First-principles data

With PBE+D3(BJ), we obtain for Mo3ReS8 [Imm2] a heat of formation of -0.87 eV/atom.
With DFT-PBE, we obtain for CuNi3Al4 [Im-3m] a heat of formation of -0.56 eV/atom.
With DFT (r2SCAN), we obtain for Ru2PtNi [Pmmm] a heat of formation of 0.12 eV/atom.
Calculations on C54 TiSi2 [Fddd] with optB86b-vdW (remark: doubtful: it includes the strain energy of another functional's geometry) yield a heat of formation of -0.56 eV/atom. In the lab, TiSi2 (Fddd) shows a formation enthalpy of -42.9 kcal/mol (298 K).
Calculations on Bi2Sb2SeSTe4 [Cm] with MACE-MPA-0 (machine-learned potential) yield a heat of formation of -0.25 eV/atom.
Calculations on Cs2RbI3 [I4/mmm] with PBE+D3 (remark: doubtful: it includes the strain energy of another functional's geometry) yield a heat of formation of -1.83 eV/atom.
Calculations on NiSi [Pmmn] with DFT (LDA) (remark: doubtful: it includes the strain energy of another functional's geometry) yield a heat of formation of -0.54 eV/atom. In experiments on NiSi (Pnma), the formation enthalpy is -85.772 kJ/mol.
With DFT (LDA), we obtain for a sheet of Bi2Te3 [R-3m] (1 layer) a heat of formation of -0.14 eV/atom.
With DFT-PBE, we obtain for ilmenite-type NaNbO3 a heat of formation of -2.52 eV/atom. In the lab, NaNbO3 (Pbcm) shows a formation enthalpy of -1315.9 kJ/mol (298 K).
Calculations on Sr2HfSnO6 [I4/m] with r2SCAN+D3(BJ) yield a heat of formation of -3.13 eV/atom.
With DFT (LDA), we obtain for CoPtGeSi [P21] (remark: doubtful: it includes the strain energy of another functional's geometry) a heat of formation of -0.36 eV/atom.
Calculations on Mg4Al3InP4O20 [P1] with DFT-PBEsol yield a heat of formation of -2.62 eV/atom.
With PBE+D3(BJ), we obtain for Bi4O4Br3Cl [I4mm] a heat of formation of -1.33 eV/atom.
Calculations on MgGeO2 [P21/m] with PW91 (remark: doubtful: it includes the strain energy of another functional's geometry) yield a heat of formation of -1.78 eV/atom.
With MACE-MPA-0 (machine-learned potential), we obtain for TiBiRu2O6 [R3] a heat of formation of -1.54 eV/atom.
Calculations on NiPtGeSi [Pm] with DFT-PBE yield a heat of formation of -0.48 eV/atom.
Calculations on Mo2ReS5Se [Cm] with PBE+D3(BJ) yield a heat of formation of -0.77 eV/atom.
With DFT-PBE, we obtain for CrB-type VB a heat of formation of -0.84 eV/atom. Measurements on it find a formation enthalpy of -138.49 kJ/mol, or -0.71768 eV/atom (298 K).
With PBE+D3(BJ), we obtain for rutile GeO2 [P42/mnm] (remark: doubtful: it includes the strain energy of another functional's geometry) a heat of formation of -1.57 eV/atom. In experiments on GeO2 (P42/mnm), the formation enthalpy is -138.6 kcal/mol (tetragonal, 298 K).
With DFT-PBE, we obtain for Zn2InAl3O8 [Cm] a heat of formation of -2.26 eV/atom.
Calculations on a freestanding sheet of ZrSe3 [P21/m] (1 layer thick) with DFT (r2SCAN) (remark: doubtful: it includes the strain energy of another functional's geometry) yield a heat of formation of -1.22 eV/atom.
Calculations on YSc3Cu4 [Im-3m] with DFT (LDA) yield a heat of formation of -0.22 eV/atom.
With DFT-PBE, we obtain for Au9HgSn2 [C2] a heat of formation of -0.03 eV/atom.
With DFT-PBEsol, we obtain for a freestanding sheet of In5GaTe3Se3 a heat of formation of -0.37 eV/atom.
Calculations on Fe3Ag [Pm-3m] with DFT-PBE yield a heat of formation of 0.33 eV/atom.
Calculations on HfTiN2Cl2 [Pmm2] with rev-vdW-DF2 (remark: doubtful: it includes the strain energy of another functional's geometry) yield a heat of formation of -1.89 eV/atom.
With DFT-PBE, we obtain for Ti4HgPbC2 [P-6m2] (remark: doubtful: it includes the strain energy of another functional's geometry) a heat of formation of -0.68 eV/atom.
With PBE+D3(BJ), we obtain for a freestanding sheet of InTe [P-6m2] (1 layer thick) a heat of formation of -0.20 eV/atom.
With DFT-PBE, we obtain for a freestanding sheet of TiPtSe3Te a heat of formation of -0.67 eV/atom.
Calculations on β-CoAl with DFT-PBE (remark: doubtful: it includes the strain energy of another functional's geometry) yield a heat of formation of -0.52 eV/atom. Measurements on CoAl (Pm-3m) find a formation enthalpy of -26.4 kcal/mol (298 K).
Calculations on MgCd3Te4 [R3m] with DFT (r2SCAN) (remark: doubtful: it includes the strain energy of another functional's geometry) yield a heat of formation of -0.69 eV/atom.
With revTPSS, we obtain for Mn3Co3AsP2 [P-62m] (remark: doubtful: it includes the strain energy of another functional's geometry) a heat of formation of -0.53 eV/atom.